Relaxed structures from a DFT study of the Si adatom on Ni/Si-terminated δ-Ni2Si(101)

They can include metastable forms and reference structures, such as a clean host or a free molecule. Learned potentials proposed many of the starting structures, and made any amorphous part.

A slab (Ni76Si37), relaxed in r2SCAN with the first 48 atoms held:
113
Lattice="7.3951 -8.5699 0 7.3951 8.5699 0 0 0 24" pbc="T T F"
Ni 6.471 -5.901 6.5
Ni 2.773 2.669 6.5
Ni 6.471 2.669 6.5
Ni 10.168 2.669 6.5
Ni 4.622 -3.954 6.584
Ni 8.319 -3.954 6.584
Ni 4.622 4.616 6.584
Ni 8.319 4.616 6.584
Ni 2.773 0.09 6.927
Ni 6.471 0.09 6.927
Ni 10.168 0.09 6.927
Ni 13.866 0.09 6.927
Si 4.622 -1.643 7.201
Si 8.32 -1.643 7.201
Si 12.017 -1.643 7.201
Si 8.32 6.927 7.201
Si 6.471 -4.145 7.971
Si 10.168 -4.145 7.971
Si 6.471 4.425 7.971
Si 10.168 4.425 7.971
Ni 8.32 -5.878 8.246
Ni 4.622 2.692 8.246
Ni 8.32 2.692 8.246
Ni 12.017 2.692 8.246
Ni 2.773 -1.834 8.588
Ni 6.471 -1.834 8.588
Ni 10.168 -1.834 8.588
Ni 6.471 6.736 8.588
Ni 0.924 0.113 8.673
Ni 4.622 0.113 8.673
Ni 8.32 0.113 8.673
Ni 12.017 0.113 8.673
Si 6.471 -7.119 8.894
Si 2.773 1.451 8.894
Si 6.471 1.451 8.894
Si 10.168 1.451 8.894
Ni 4.622 -3.485 9.156
Ni 8.32 -3.485 9.156
Ni 4.622 5.085 9.156
Ni 8.32 5.085 9.156
Ni 6.471 -5.141 10.05
Ni 10.168 -5.141 10.05
Ni 6.471 3.429 10.05
Ni 10.168 3.429 10.05
Si 4.622 -1.507 10.312
Si 8.319 -1.507 10.312
Si 12.017 -1.507 10.312
Si 8.32 7.063 10.312
Ni 2.773 -0.151 10.498
Ni 6.469 -0.15 10.511
Ni 10.168 -0.154 10.534
Ni 13.867 -0.15 10.511
Ni 8.321 -6.791 10.582
Ni 4.621 1.779 10.582
Ni 8.312 1.767 10.586
Ni 12.025 1.767 10.586
Ni 2.773 -2.69 11.082
Ni 6.467 -2.69 11.079
Ni 10.168 -2.713 11.057
Ni 6.475 5.88 11.079
Si 4.623 -4.461 11.243
Si 8.32 -4.454 11.248
Si 4.622 4.116 11.248
Si 8.318 4.108 11.243
Si 10.168 1.628 11.939
Si 6.478 -6.984 11.969
Si 2.773 1.576 11.964
Si 6.464 1.586 11.969
Ni 0.938 -0.203 12.235
Ni 4.609 -0.203 12.235
Ni 8.297 -0.217 12.27
Ni 12.04 -0.217 12.27
Ni 6.48 -4.684 12.635
Ni 10.168 -4.691 12.632
Ni 6.462 3.886 12.635
Ni 10.169 3.888 12.639
Ni 4.613 -2.884 12.878
Ni 8.316 -2.85 12.873
Ni 12.02 -2.85 12.873
Ni 8.328 5.686 12.878
Ni 8.324 -6.301 13.116
Si 10.168 -1.501 13.077
Ni 4.618 2.269 13.116
Ni 8.316 2.284 13.111
Ni 12.021 2.284 13.112
Si 2.773 -1.509 13.191
Si 6.441 -1.506 13.162
Si 6.501 7.064 13.163
Ni 10.168 0.58 13.939
Ni 2.773 0.585 13.995
Ni 6.471 0.587 13.992
Ni 13.866 0.586 13.992
Si 8.316 -4.445 14.609
Ni 0.926 -1.059 14.593
Ni 4.621 -1.059 14.592
Si 4.626 4.125 14.609
Si 4.625 -4.434 14.654
Ni 2.773 -3.181 14.673
Ni 6.47 -3.168 14.665
Ni 10.168 -3.135 14.682
Ni 8.276 -1.029 14.668
Ni 12.061 -1.03 14.668
Si 8.317 4.136 14.654
Ni 6.472 5.402 14.665
Ni 6.473 -5.764 14.916
Ni 2.773 2.818 14.909
Ni 6.469 2.806 14.916
Ni 10.168 2.79 14.909
Si 8.318 -7.377 15.142
Si 4.624 1.193 15.142
Si 8.325 1.238 15.16
Si 12.012 1.238 15.16
Si 10.168 -1.169 15.756

A slab (Ni76Si37), relaxed in r2SCAN with the first 48 atoms held:
113
Lattice="7.3951 -8.5699 0 7.3951 8.5699 0 0 0 24" pbc="T T F"
Ni 6.471 -5.901 6.5
Ni 2.773 2.669 6.5
Ni 6.471 2.669 6.5
Ni 10.168 2.669 6.5
Ni 4.622 -3.954 6.584
Ni 8.319 -3.954 6.584
Ni 4.622 4.616 6.584
Ni 8.319 4.616 6.584
Ni 2.773 0.09 6.927
Ni 6.471 0.09 6.927
Ni 10.168 0.09 6.927
Ni 13.866 0.09 6.927
Si 4.622 -1.643 7.201
Si 8.32 -1.643 7.201
Si 12.017 -1.643 7.201
Si 8.32 6.927 7.201
Si 6.471 -4.145 7.971
Si 10.168 -4.145 7.971
Si 6.471 4.425 7.971
Si 10.168 4.425 7.971
Ni 8.32 -5.878 8.246
Ni 4.622 2.692 8.246
Ni 8.32 2.692 8.246
Ni 12.017 2.692 8.246
Ni 2.773 -1.834 8.588
Ni 6.471 -1.834 8.588
Ni 10.168 -1.834 8.588
Ni 6.471 6.736 8.588
Ni 0.924 0.113 8.673
Ni 4.622 0.113 8.673
Ni 8.32 0.113 8.673
Ni 12.017 0.113 8.673
Si 6.471 -7.119 8.894
Si 2.773 1.451 8.894
Si 6.471 1.451 8.894
Si 10.168 1.451 8.894
Ni 4.622 -3.485 9.156
Ni 8.32 -3.485 9.156
Ni 4.622 5.085 9.156
Ni 8.32 5.085 9.156
Ni 6.471 -5.141 10.05
Ni 10.168 -5.141 10.05
Ni 6.471 3.429 10.05
Ni 10.168 3.429 10.05
Si 4.622 -1.507 10.312
Si 8.319 -1.507 10.312
Si 12.017 -1.507 10.312
Si 8.32 7.063 10.312
Ni 2.773 -0.15 10.501
Ni 13.866 -0.15 10.501
Ni 6.47 -0.148 10.512
Ni 10.169 -0.148 10.512
Ni 8.319 -6.801 10.585
Ni 4.622 1.777 10.588
Ni 8.319 1.775 10.589
Ni 12.017 1.778 10.588
Ni 2.777 -2.681 11.103
Ni 6.459 -2.699 11.072
Ni 10.18 -2.699 11.072
Ni 6.467 5.889 11.103
Si 4.624 -4.459 11.247
Si 8.32 -4.466 11.235
Si 4.62 4.111 11.247
Si 8.319 4.115 11.245
Si 6.461 -7.007 11.974
Si 2.783 1.563 11.974
Si 6.468 1.586 11.974
Si 10.172 1.586 11.974
Ni 0.924 -0.244 12.246
Ni 4.61 -0.21 12.245
Ni 8.32 -0.202 12.249
Ni 12.03 -0.21 12.245
Ni 6.491 -4.704 12.64
Ni 10.148 -4.704 12.64
Ni 6.465 3.878 12.634
Ni 10.174 3.877 12.634
Ni 8.32 -2.836 12.82
Ni 4.64 -2.898 12.907
Ni 11.999 -2.898 12.907
Ni 8.32 5.667 12.905
Ni 8.32 -6.386 13.115
Ni 4.619 2.277 13.132
Ni 8.319 2.288 13.12
Ni 12.021 2.277 13.132
Si 2.775 -1.528 13.206
Si 6.461 -1.508 13.157
Si 10.178 -1.508 13.156
Si 6.469 7.042 13.206
Ni 2.776 0.564 14.009
Ni 6.49 0.573 13.994
Ni 10.149 0.573 13.994
Ni 13.864 0.564 14.009
Si 8.32 -4.536 14.427
Ni 4.629 -1.067 14.598
Ni 8.32 -1.07 14.635
Ni 12.01 -1.067 14.598
Ni 8.32 7.493 14.608
Si 4.641 -4.422 14.654
Ni 2.774 -3.195 14.683
Ni 6.543 -3.129 14.748
Ni 10.096 -3.129 14.748
Si 4.603 4.148 14.654
Si 8.32 4.113 14.685
Ni 6.47 5.375 14.683
Ni 6.455 -5.776 14.931
Ni 2.789 2.794 14.931
Ni 6.452 2.795 14.922
Ni 10.188 2.795 14.922
Si 4.631 1.177 15.146
Si 12.008 1.178 15.146
Si 8.32 -7.407 15.174
Si 8.32 1.246 15.158
Si 8.32 -2.731 16.113

A slab (Ni76Si37), relaxed in r2SCAN with the first 48 atoms held:
113
Lattice="7.3951 -8.5699 0 7.3951 8.5699 0 0 0 24" pbc="T T F"
Ni 6.471 -5.901 6.5
Ni 2.773 2.669 6.5
Ni 6.471 2.669 6.5
Ni 10.168 2.669 6.5
Ni 4.622 -3.954 6.584
Ni 8.319 -3.954 6.584
Ni 4.622 4.616 6.584
Ni 8.319 4.616 6.584
Ni 2.773 0.09 6.927
Ni 6.471 0.09 6.927
Ni 10.168 0.09 6.927
Ni 13.866 0.09 6.927
Si 4.622 -1.643 7.201
Si 8.32 -1.643 7.201
Si 12.017 -1.643 7.201
Si 8.32 6.927 7.201
Si 6.471 -4.145 7.971
Si 10.168 -4.145 7.971
Si 6.471 4.425 7.971
Si 10.168 4.425 7.971
Ni 8.32 -5.878 8.246
Ni 4.622 2.692 8.246
Ni 8.32 2.692 8.246
Ni 12.017 2.692 8.246
Ni 2.773 -1.834 8.588
Ni 6.471 -1.834 8.588
Ni 10.168 -1.834 8.588
Ni 6.471 6.736 8.588
Ni 0.924 0.113 8.673
Ni 4.622 0.113 8.673
Ni 8.32 0.113 8.673
Ni 12.017 0.113 8.673
Si 6.471 -7.119 8.894
Si 2.773 1.451 8.894
Si 6.471 1.451 8.894
Si 10.168 1.451 8.894
Ni 4.622 -3.485 9.156
Ni 8.32 -3.485 9.156
Ni 4.622 5.085 9.156
Ni 8.32 5.085 9.156
Ni 6.471 -5.141 10.05
Ni 10.168 -5.141 10.05
Ni 6.471 3.429 10.05
Ni 10.168 3.429 10.05
Si 4.622 -1.507 10.312
Si 8.319 -1.507 10.312
Si 12.017 -1.507 10.312
Si 8.32 7.063 10.312
Ni 2.771 -0.148 10.505
Ni 6.47 -0.148 10.508
Ni 10.169 -0.147 10.508
Ni 13.869 -0.148 10.505
Ni 8.32 -6.79 10.611
Ni 4.615 1.776 10.595
Ni 8.319 1.775 10.588
Ni 12.024 1.776 10.594
Ni 2.772 -2.693 11.082
Ni 6.457 -2.702 11.063
Ni 10.182 -2.702 11.063
Ni 6.472 5.877 11.082
Si 4.629 -4.469 11.243
Si 8.32 -4.454 11.229
Si 4.615 4.101 11.243
Si 8.32 4.091 11.24
Si 6.481 -7.013 11.998
Si 2.763 1.557 11.998
Si 6.465 1.582 11.98
Si 10.174 1.583 11.98
Ni 0.925 -0.242 12.248
Ni 4.615 -0.211 12.24
Ni 8.32 -0.182 12.239
Ni 12.025 -0.21 12.239
Ni 6.506 -4.719 12.634
Ni 10.133 -4.719 12.634
Ni 6.45 3.867 12.631
Ni 10.19 3.867 12.631
Ni 8.32 -2.792 12.79
Ni 4.631 -2.881 12.864
Ni 12.008 -2.88 12.864
Ni 8.32 5.642 12.878
Ni 4.6 2.261 13.149
Ni 8.319 2.296 13.128
Ni 12.039 2.261 13.149
Ni 8.32 -6.393 13.22
Si 2.775 -1.531 13.18
Si 6.458 -1.481 13.16
Si 10.181 -1.48 13.16
Si 6.469 7.039 13.18
Ni 2.776 0.551 14.015
Ni 6.462 0.589 14.004
Ni 10.177 0.589 14.004
Ni 13.864 0.552 14.015
Si 8.32 -4.389 14.394
Si 4.63 -4.444 14.612
Ni 6.472 -3.141 14.64
Ni 10.167 -3.141 14.64
Ni 4.625 -1.069 14.591
Ni 8.32 -1.056 14.58
Ni 12.014 -1.068 14.591
Si 4.614 4.127 14.612
Ni 8.32 7.386 14.598
Ni 2.786 -3.186 14.671
Si 8.32 4.146 14.693
Ni 6.458 5.384 14.67
Ni 6.473 2.803 14.923
Ni 10.166 2.803 14.924
Ni 6.493 -5.752 15.006
Ni 2.751 2.817 15.006
Si 8.32 1.191 15.139
Si 0.925 0.956 15.247
Si 4.612 1.187 15.175
Si 12.027 1.187 15.175
Si 8.32 -5.609 16.492

A slab (Ni76Si37), relaxed in r2SCAN with the first 48 atoms held:
113
Lattice="7.3951 -8.5699 0 7.3951 8.5699 0 0 0 24" pbc="T T F"
Ni 6.471 -5.901 6.5
Ni 2.773 2.669 6.5
Ni 6.471 2.669 6.5
Ni 10.168 2.669 6.5
Ni 4.622 -3.954 6.584
Ni 8.319 -3.954 6.584
Ni 4.622 4.616 6.584
Ni 8.319 4.616 6.584
Ni 2.773 0.09 6.927
Ni 6.471 0.09 6.927
Ni 10.168 0.09 6.927
Ni 13.866 0.09 6.927
Si 4.622 -1.643 7.201
Si 8.32 -1.643 7.201
Si 12.017 -1.643 7.201
Si 8.32 6.927 7.201
Si 6.471 -4.145 7.971
Si 10.168 -4.145 7.971
Si 6.471 4.425 7.971
Si 10.168 4.425 7.971
Ni 8.32 -5.878 8.246
Ni 4.622 2.692 8.246
Ni 8.32 2.692 8.246
Ni 12.017 2.692 8.246
Ni 2.773 -1.834 8.588
Ni 6.471 -1.834 8.588
Ni 10.168 -1.834 8.588
Ni 6.471 6.736 8.588
Ni 0.924 0.113 8.673
Ni 4.622 0.113 8.673
Ni 8.32 0.113 8.673
Ni 12.017 0.113 8.673
Si 6.471 -7.119 8.894
Si 2.773 1.451 8.894
Si 6.471 1.451 8.894
Si 10.168 1.451 8.894
Ni 4.622 -3.485 9.156
Ni 8.32 -3.485 9.156
Ni 4.622 5.085 9.156
Ni 8.32 5.085 9.156
Ni 6.471 -5.141 10.05
Ni 10.168 -5.141 10.05
Ni 6.471 3.429 10.05
Ni 10.168 3.429 10.05
Si 4.622 -1.507 10.312
Si 8.319 -1.507 10.312
Si 12.017 -1.507 10.312
Si 8.32 7.063 10.312
Ni 6.466 -0.154 10.509
Ni 10.173 -0.154 10.509
Ni 2.766 -0.141 10.55
Ni 13.873 -0.141 10.55
Ni 4.583 1.77 10.604
Ni 8.32 1.754 10.567
Ni 12.056 1.77 10.605
Ni 8.319 -6.807 10.673
Ni 2.809 -2.715 10.992
Ni 6.477 -2.706 11.05
Ni 10.162 -2.706 11.05
Ni 6.435 5.854 10.992
Si 4.631 -4.485 11.232
Si 8.32 -4.481 11.228
Si 8.32 4.035 11.196
Si 4.613 4.085 11.232
Si 6.481 1.591 11.957
Si 10.158 1.59 11.957
Si 6.466 -7.113 12.189
Ni 8.32 -0.176 12.236
Si 2.778 1.457 12.189
Ni 0.924 -0.24 12.315
Ni 4.619 -0.166 12.263
Ni 12.02 -0.166 12.263
Ni 6.493 -4.726 12.591
Ni 10.146 -4.726 12.591
Ni 6.5 3.932 12.599
Ni 10.139 3.932 12.599
Ni 8.32 5.743 12.63
Ni 4.637 -2.843 12.794
Ni 8.32 -2.831 12.815
Ni 12.002 -2.843 12.794
Si 2.786 -1.459 13.092
Si 6.469 -1.467 13.15
Si 10.17 -1.467 13.15
Ni 4.675 2.341 13.093
Ni 8.32 2.307 13.105
Ni 11.964 2.341 13.093
Si 6.458 7.111 13.092
Ni 8.32 -6.357 13.221
Ni 6.446 0.606 14.012
Ni 10.193 0.606 14.012
Ni 2.405 0.427 14.41
Ni 14.235 0.427 14.41
Si 8.32 -4.404 14.535
Si 4.608 -4.389 14.587
Ni 6.474 -3.156 14.596
Ni 10.165 -3.156 14.596
Ni 2.83 -3.127 14.589
Ni 4.571 -1.105 14.565
Ni 12.068 -1.105 14.565
Ni 8.32 -1.041 14.569
Si 4.637 4.181 14.587
Si 8.32 4.3 14.569
Ni 6.414 5.443 14.589
Ni 8.32 6.965 14.622
Ni 6.365 -5.764 14.84
Ni 2.88 2.806 14.84
Ni 6.538 2.866 14.863
Ni 10.101 2.866 14.863
Si 4.497 1.114 15.003
Si 12.142 1.114 15.003
Si 8.32 1.2 15.119
Si 8.32 -6.572 15.625
Si 0.925 -0.217 16.213

A slab (Ni76Si37), relaxed in r2SCAN with the first 48 atoms held:
113
Lattice="7.3951 -8.5699 0 7.3951 8.5699 0 0 0 24" pbc="T T F"
Ni 6.471 -5.901 6.5
Ni 2.773 2.669 6.5
Ni 6.471 2.669 6.5
Ni 10.168 2.669 6.5
Ni 4.622 -3.954 6.584
Ni 8.319 -3.954 6.584
Ni 4.622 4.616 6.584
Ni 8.319 4.616 6.584
Ni 2.773 0.09 6.927
Ni 6.471 0.09 6.927
Ni 10.168 0.09 6.927
Ni 13.866 0.09 6.927
Si 4.622 -1.643 7.201
Si 8.32 -1.643 7.201
Si 12.017 -1.643 7.201
Si 8.32 6.927 7.201
Si 6.471 -4.145 7.971
Si 10.168 -4.145 7.971
Si 6.471 4.425 7.971
Si 10.168 4.425 7.971
Ni 8.32 -5.878 8.246
Ni 4.622 2.692 8.246
Ni 8.32 2.692 8.246
Ni 12.017 2.692 8.246
Ni 2.773 -1.834 8.588
Ni 6.471 -1.834 8.588
Ni 10.168 -1.834 8.588
Ni 6.471 6.736 8.588
Ni 0.924 0.113 8.673
Ni 4.622 0.113 8.673
Ni 8.32 0.113 8.673
Ni 12.017 0.113 8.673
Si 6.471 -7.119 8.894
Si 2.773 1.451 8.894
Si 6.471 1.451 8.894
Si 10.168 1.451 8.894
Ni 4.622 -3.485 9.156
Ni 8.32 -3.485 9.156
Ni 4.622 5.085 9.156
Ni 8.32 5.085 9.156
Ni 6.471 -5.141 10.05
Ni 10.168 -5.141 10.05
Ni 6.471 3.429 10.05
Ni 10.168 3.429 10.05
Si 4.622 -1.507 10.312
Si 8.319 -1.507 10.312
Si 12.017 -1.507 10.312
Si 8.32 7.063 10.312
Ni 6.466 -0.154 10.509
Ni 10.173 -0.154 10.509
Ni 2.766 -0.141 10.55
Ni 13.873 -0.141 10.55
Ni 4.583 1.77 10.604
Ni 8.32 1.754 10.567
Ni 12.056 1.77 10.604
Ni 8.319 -6.807 10.673
Ni 2.809 -2.715 10.992
Ni 6.477 -2.706 11.05
Ni 10.162 -2.706 11.049
Ni 6.435 5.854 10.992
Si 4.631 -4.485 11.232
Si 8.32 -4.481 11.228
Si 8.32 4.035 11.196
Si 4.613 4.085 11.232
Si 6.481 1.591 11.957
Si 10.158 1.591 11.957
Si 6.466 -7.113 12.189
Ni 8.32 -0.176 12.236
Si 2.778 1.457 12.188
Ni 0.925 -0.24 12.315
Ni 4.619 -0.166 12.263
Ni 12.02 -0.166 12.263
Ni 6.493 -4.726 12.591
Ni 10.146 -4.726 12.591
Ni 6.5 3.932 12.599
Ni 10.139 3.932 12.599
Ni 8.319 5.742 12.63
Ni 4.637 -2.844 12.794
Ni 8.32 -2.831 12.815
Ni 12.002 -2.843 12.793
Si 2.786 -1.459 13.092
Si 6.469 -1.468 13.15
Si 10.17 -1.467 13.15
Ni 4.675 2.341 13.092
Ni 8.32 2.307 13.104
Ni 11.964 2.341 13.092
Si 6.458 7.111 13.092
Ni 8.32 -6.357 13.221
Ni 6.446 0.606 14.011
Ni 10.193 0.606 14.011
Ni 2.405 0.428 14.409
Ni 14.235 0.427 14.41
Si 8.32 -4.404 14.535
Si 4.608 -4.389 14.588
Ni 6.474 -3.157 14.596
Ni 10.166 -3.156 14.596
Ni 2.83 -3.127 14.589
Ni 4.572 -1.105 14.565
Ni 12.068 -1.105 14.565
Ni 8.32 -1.041 14.569
Si 4.637 4.181 14.586
Si 8.32 4.3 14.569
Ni 6.414 5.444 14.589
Ni 8.32 6.966 14.622
Ni 6.365 -5.765 14.84
Ni 2.88 2.806 14.841
Ni 6.538 2.866 14.862
Ni 10.101 2.866 14.862
Si 4.497 1.114 15.004
Si 12.142 1.114 15.003
Si 8.32 1.2 15.119
Si 8.32 -6.572 15.625
Si 0.926 -0.217 16.213
